According to rev-vdW-DF2, the band of the antisymmetric deformation of CH3 bonded to Si (6 modes per cell) at the reacting site before the step O-SiMe3* + Si2Cl6 → O-Si(SiCl3)Cl2* + SiMe3Cl (earlier: SiMe3(NMe2) binds at O-H and loses NMe2 as HNMe2; SiCl3 = trichlorosilyl) on SiO₂(101) (α-cristobalite, 4.9 single silanols/nm²) (lateral cell size 1.6 nm²) (remark: such values missed their lab check in r2SCAN+rVV10) has an intensity-weighted harmonic frequency ΣI_iω_i/ΣI_i of 1414 cm-1.
According to TASK on r²SCAN+rVV10 geometries, 2H-WSe2 (P63/mmc) with Cl on 2.08% of the Se sites (6.7×10²⁰ cm⁻³) (bulk layered crystal, periodic array of neutral dopants, at the undoped r2SCAN+rVV10 lattice, no spin-orbit coupling) (remark: the same calculation in HSE06 missed its lab check) has an optical mass for the same number of electrons added to the frozen bands of the undoped host of 0.569 mₑ and an unscreened plasma frequency ħω_p (rigid-band model of the undoped host, same electron density) of 1.28 eV.
According to r2SCAN, Sr on Hf's site in HfO2 in Pca21 (net spin 2 μB at charge +2 and 1 μB at charge +1, in a metastable form at charge +1) (remark: the same atoms are lower as another defect; one charge would lose its carrier to a band; from an extrapolated curve; such values missed their lab check) has an E_rel (q = +2, from the q = +1 geometry) of 0.83 eV and a Huang–Rhys factor S for relaxation in charge state +2 from the geometry of charge state +1 of 25.
At the r²SCAN ΔSCF level, an O atom (bonded to 1 Si at 1.64 Å and 1 Ta at 1.91 Å with an angle of 134°; 2.5 Å from the defect's centre; 2.0 Å into the amorphous SiO2 from the electrode's outer plane) at an O vacancy (3.9 Å into the amorphous SiO2 from the electrode's outer plane) in a stack of sandwich of non-crystalline SiO₂ between TaN(001) slabs (oxygen content raised by 4.0 atoms per nm²) (remark: atoms' shifts narrowly missed their lab check; one small model of the interface) shows an O 1s core-level shift relative to the same atom in the defect-free structure of 0.14 eV.
At the HISS level, Cd on Ga's site next to Mg on Ga's site in wurtzite GaN in P63mc (net spin 1 μB at charge -1 and 0 μB at charge -2) (remark: the pair isn't bound at some charges; such barriers missed their lab check, and real ones can be far lower) shows a ΔEb for electron capture, q = -1 (classical, from potential energy curves along the configuration coordinate) of 1.13 eV, a Marcus activation energy for electron capture by the defect in charge state -1 of 1.53 eV and an activation barrier for capture of a hole at charge -2, Marcus model of 0.30 eV.
At the transition-state theory on rev-vdW-DF2//r²SCAN+rVV10 level, the reaction BH3 → BH2* + H* (dissociative adsorption) on bare Co(0001) (0.84 nm² cell) (remark: r2SCAN+rVV10 missed its lab check on barriers) shows a log10 of the surface reaction rate constant in s⁻¹, starting from the adsorbed state, at 100 °C of 10.3, a log10 of the surface reaction rate constant in s⁻¹, starting from the adsorbed state, at 200 °C of 11.0, a log10 of the surface reaction rate constant in s⁻¹, starting from the adsorbed state, at 300 °C of 11.5 and a log10 of the surface reaction rate constant in s⁻¹, starting from the adsorbed state, at 400 °C of 11.8.
At the r²SCAN+rVV10 level, a short-circuited CoAl/PbZr₀.₅Ti₀.₅O₃/CoAl (001) heterostructure with Co-terminated CoAl and with PbZr₀.₅Ti₀.₅O₃ in the tetragonal P4mm phase (16 cation planes thick, ending in (Zr,Ti)O2 below and PbO above, ordered alloy, CsCl-type CoAl strained to fit the film, abrupt single-domain model, polarized away from the top interface) (remark: not checked against measurements; sensitive to spin; a band edge is near the Fermi level in r2SCAN+rVV10, so carriers may spill into the film) shows an electric displacement field at the center of the film of 71.7 μC/cm2.
At the ωB97M-V//ωB97X-D3(BJ) level, the gas-phase reaction Ti(CH₃O)₂Br₂ + CH₃OH → Ti(CH₃O)₃Br + HBr (remark: this method missed its lab check on activation energies; the saddle lies below the separated products) shows a ΔH‡ (298 K, singlet path, vs. separated reactants) of 0.8 kJ/mol.
According to r²SCAN-D4//ωB97X-D3(BJ), the gas-phase oxidative addition Ru(dmbd)(CO)2 + GeH4 → RuH(GeH3)(dmbd)(CO)2 (dmbd: 2,3-dimethylbutadiene) (remark: the same calculation in ωB97M-V missed its lab check on transition metals' reaction enthalpies; the bond is only partly broken in the product) has an enthalpy of reaction at 298 K of -104.4 kJ/mol.
At the r²SCAN+rVV10 level, antipolar orthorhombic (Pbca) ZrO2 with Ca on 6.25% of the cation sites and compensating vacancies on 3.12% of the O sites (clamped to the polar phase's (111) plane at -2% biaxial strain, in its own lowest orientation, one quasi-random Zr30Ca2O62 cell) shows an effective coordination number of Ca of 6.2, a mean bond length at Ca sites of 2.321 Å, an effective coordination number of Zr of 6.6, a mean bond length at Zr sites of 2.128 Å, an effective coordination number of O of 3.4 and a mean bond length at O sites of 2.132 Å.
According to LAK on r²SCAN geometries, an O atom (bonded to 1 In and 3 Zn; 3.45 Å from the defect) at an O vacancy (charge +2; the missing O was bonded to 3 Zn; nearest metals Zn at 2.1 Å, Zn at 2.2 Å, Zn at 2.8 Å, Zn at 2.8 Å and Zn at 3.2 Å) in amorphous In-Zn-O with In:Zn = 1:2 (remark: such values missed their lab check; a learned potential made the glass; the sign means little, as η is near 1) has a C_Q(¹⁷O) of -1.51 MHz.
At the harmonic transition-state theory on RPBE//rev-vdW-DF2 level, SiH₄* dissociation into SiH₃* and H* on the Si-terminated (112) surface of tetragonal MoSi₂ with 8.1 preadsorbed Cl atoms per nm² (simulation cell of 1.24 nm² in the surface plane) (remark: the surface itself rearranges; the layer has a lower arrangement that the search missed; the layer rearranges into a higher form than its reference, and a lower one may exist; may include a further rebuilding of the surface; a lower path, on which other bonds change too, may exist; the reactant is unbound in this method, so this means little) shows a decadic logarithm of the forward rate coefficient in s⁻¹ at 200 °C of -8.5, a decadic logarithm of the forward rate coefficient in s⁻¹ at 300 °C of -5.1 and a decadic logarithm of the forward rate coefficient in s⁻¹ at 400 °C of -2.8.
At the r²SCAN+rVV10 level, the etch step (*Ge)GeH3 + *Ge-H → *Ge + *Ge + GeH4(g) (GeH4 leaving, with a neighbour's H; once the site has reacted with 2 H2) on Ge(100)-(2×1), with one H on each dimer atom (1.28 nm² cell) (remark: its k-points omit Γ, so the gap may be too wide; may include the relief of strain in an etched pit) shows a highest occupied orbital energy ε_HOMO of the slab relative to E_vac (post-step, any volatile product removed) of -5.07 eV and a lowest unoccupied eigenvalue of the reacted slab, referenced to the vacuum level, with no gas-phase products present of -4.61 eV.
According to r²SCAN on HSE06 geometries, a Li–S defect pair (Li_Al–S_N) in AlN (charge +2, spin 3/2, about C3v symmetry, nucleus: S with 3 Al at 2.27 Å and 1 Li at 2.30 Å, part of the defect, 2.98 Å from the atom with the most spin) (remark: the ground state is unsure; the isotropic part lacks core polarization) has an isotropic hyperfine parameter a for ³³S of 27.7 MHz and a b(³³S) [A∥ = a + 2b] of 2.94 MHz.
At the r2SCAN level, cubic GaSb in F4̄3m (fully relaxed (111)[112̄] shear deformation) shows a modulus of rigidity at low strain of 28.6 GPa.
According to r²SCAN+rVV10, the reaction Ba* + F* + SiCl4(g) → BaCl* + SiFCl3(g) at a top Ba atom (originally bonded to 7 F) on (111)-oriented BaF₂ surface (lateral cell area of 1.48 nm²) (remark: not checked against measurements) has a reaction energy of the ligand uptake step of -0.83 eV.
According to HISS, N on O's site in HfZrO4 in Pc (on the O site with 2 Hf + 2 Zr neighbours at a mean 2.19 Å, and after taking an electron on the O site with 2 Hf + 2 Zr neighbours at a mean 2.19 Å, net spin 0 μB at charge +5 and 1 μB at charge +4, in a metastable form at charge +4) (remark: it has rearranged away from the named sites; one charge is never the lowest (negative U); an unsure charge correction; a lower structure may be missing; such values missed their lab check) has an E_rel (q = +5, from the q = +4 geometry) of 1.48 eV, a Huang–Rhys factor S for relaxation in charge state +5 from the geometry of charge state +4 of 62, an accepting-mode phonon energy ħΩ for charge state +5, along the +5/+4 configuration coordinate of 20 meV, an E_rel (q = +4, from the q = +5 geometry) of 1.37 eV, a Huang–Rhys factor S for relaxation in charge state +4 from the geometry of charge state +5 of 54 and an accepting-mode phonon energy ħΩ for charge state +4, along the +5/+4 configuration coordinate of 21 meV.
According to binary-encounter-Bethe (BEB) theory on G0W0 levels//ωB97X-D3(BJ), gaseous GaMe2(SiH3) (name: dimethyl(silyl)gallium) (remark: not checked against measurements) has a total ionisation cross section σ_ion for 70 eV electrons of 14.7 Å², a total ionisation cross section σ_ion for 100 eV electrons of 14.0 Å², a total ionisation cross section σ_ion for 200 eV electrons of 10.9 Å², a total ionisation cross section σ_ion for 500 eV electrons of 6.46 Å² and a total ionisation cross section σ_ion for 1000 eV electrons of 3.98 Å².
According to RPBE//rev-vdW-DF2, Al(CH₃)₃ adsorbed on the CH₃-precovered (7.8 nm⁻²), Al/Ir-terminated IrAl(110) surface (simulation cell of 1.02 nm² in the surface plane) (remark: the same calculation in rev-vdW-DF2 missed its lab check on clean surfaces; an adsorbed state may be short-lived) has an adsorption energy E_ads (negative = bound) of 0.19 eV.
According to LAK with a full core hole on r²SCAN geometries, an O atom (neighbours Ga at 1.80 Å (which has 4 O), In at 2.02 Å (6 O), In at 2.22 Å (7 O)) in amorphous In-Ga-O with In:Ga = 1:2 (quenched sample no. 7, free of defects, convolved with a 1 eV broadening function, energies calibrated on the observed peak of ZnO) (remark: such values missed their lab check; a learned potential made the glass) has a X-ray absorption onset E_onset at the O K edge (0.25 Mb criterion) of 531.73 eV, an intensity-weighted mean energy of the O K-edge absorption (528–548 eV) of 538.74 eV, an energy position of peak 1 of 3 in the O K-edge X-ray absorption near-edge structure of 533.1 eV, an E_peak (O K-edge XAS, 2nd of 3 peaks) of 535.4 eV and an E_peak (O K-edge absorption, peak 3 of 3) of 540.0 eV.
According to HSE06 on r²SCAN geometries, a Ga atom (bonded to 4 O; 3.50 Å from the defect) at an O vacancy holding two H (charge +2; as one H on metal and a hydroxyl; the missing O was bonded to 1 In and 2 Ga; nearest metals Ga at 1.9 Å, In at 2.1 Å, Ga at 2.5 Å, In at 3.1 Å and Ga at 3.5 Å) in amorphous indium gallium zinc oxide with an atomic ratio of In:Ga:Zn = 2:3:1 (remark: such values missed their lab check; a learned potential made the glass) has a C_Q(⁷¹Ga) of -18.4 MHz.
According to RPBE on r²SCAN geometries, zinc interstitial in amorphous Ta₄₀W₃₅Si₂₅ (geometry-optimized from the largest cavities, site average) (remark: the same calculation in r2SCAN missed its lab check; a learned potential made the glass; other atoms move most in some hops; some hops don't start from their lowest state; the glass settled further at some sites; single hops understate the barrier to diffusion) has a single-hop diffusion barrier, easiest hop of 1.15 eV and a transition-state solution energy for the easiest hop, relative to bulk zinc of 2.06 eV.
At the ωB97X-D3(BJ) level, the first-order saddle point along the gas-phase oxidative-addition pathway from Ru(PF₃)₄ + HCl to RuHCl(PF₃)₄ (singlet pathway) shows an abs(ν_imag) of 1924 cm-1 and a Hirshfeld charge of the first reactant fragment of 0.01 e.
According to r²SCAN ΔSCF on HSE06 geometries, a Ga atom (bonded to 2 O at 1.78 to 1.95 Å and 2 N at 1.92 to 1.93 Å; 2.0 Å from the defect's centre; 0.7 Å into the GaN from the interface at the Ga face (0001) of GaN) at an N vacancy (charge -1; 1.3 Å into the GaN from the interface at the Ga face (0001) of GaN) in a stack of SiO2 on the polar faces of GaN (remark: atoms' shifts narrowly missed their lab check; one small model of the interface; atoms move off their sites) has a shift in the gallium 2p core-electron binding energy from its mean inside the pristine GaN of -0.45 eV.